Computed values

formula, space group, case, method, remark, elastic constant C12 [GPa]
ordered Ta0.5Nb0.5B2, P6/mmm, 1 + 1 superlattice, HSE06 hybrid DFT, doubtful, 133.4
hafnium bismuth antimonide (HfBiSb), P4/nmm, 1 + 1 superlattice, HSE06 hybrid DFT, doubtful, 92.00